diamond cubic Si (Fd-3m), N on Si's site next to Sn on Si's site, charge -1, atom: Sn with 3 Si at 2.55 to 2.56 Å and 1 N at 2.98 Å, part of the defect | PBEsol ΔSCF on r²SCAN geometries (remark: such values missed their lab check, which had only other elements; one k-point can split like atoms by about 0.3 eV) | core-level Sn 3d binding-energy shift (relative to Sn on Si's site at charge 0): -0.86 eV
rutile SnO2 (P42/mnm), As on Sn's site, charge +1, atom: Sn with 6 O at 2.03 to 2.13 Å, 3.2 Å from the defect | PBEsol ΔSCF on r²SCAN geometries (remark: such values missed their lab check, which had only other elements) | core-level Sn 3d binding-energy shift (relative to the perfect crystal): 0.51 eV
monoclinic HfO2 (P21/c), Sn on Hf's site next to Sn on Hf's site, charge 0, atom: Sn with 7 O at 2.04 to 2.43 Å, part of the defect | r²SCAN ΔSCF (remark: such values missed their lab check, which had only other elements) | core-level Sn 3d binding-energy shift (relative to Sn on Hf's site at charge 0): 0.01 eV | initial-state part of the Sn 3d shift (relative to Sn on Hf's site at charge 0): 0.01 eV | final-state (screening) part of the Sn 3d shift (relative to Sn on Hf's site at charge 0): 0.00 eV
α-quartz SiO2 (P3221), P on Si's site next to Sn on Si's site, charge +1, atom: Sn with 4 O at 1.90 to 1.98 Å, part of the defect | r²SCAN ΔSCF (remark: such values missed their lab check, which had only other elements) | core-level Sn 3d binding-energy shift (relative to Sn on Si's site at charge 0): 1.24 eV | initial-state part of the Sn 3d shift (relative to Sn on Si's site at charge 0): 1.26 eV | final-state (screening) part of the Sn 3d shift (relative to Sn on Si's site at charge 0): -0.02 eV